1. near-interface N vacancy complexed with 2 H atoms for Si3N4 on the polar faces of Al0.25Ga0.75N, 1.4 Å deep in Al0.25Ga0.75N, measured from interface 1, its cation face (0001) adjoining Si3N4: hybrid DFT (HSE06) (remark: one site in one model; a metastable level; its depth differs with its charge; this method missed its lab check) Fermi level position above the Al0.25Ga0.75N VBM where the stable charge state changes between +1 and 0 3.69 eV, Fermi level position above the Al0.25Ga0.75N VBM where the stable charge state changes between 0 and -1 3.39 eV
2. an N vacancy near the interface of SiO2 on the polar faces of Al0.25Ga0.75N, 5.8 Å into the Al0.25Ga0.75N from interface 2, the N face, (000-1), of Al0.25Ga0.75N against SiO2, at a site bonded to 2 Al + 2 Ga: HISS (remark: one site in one model; includes a wider rearrangement of the stack; the same calculation in HSE06 missed its lab check) Fermi level position above the Al0.25Ga0.75N VBM where the stable charge state changes between +1 and 0 3.85 eV, Fermi level position above the Al0.25Ga0.75N VBM where the stable charge state changes between 0 and -1 3.97 eV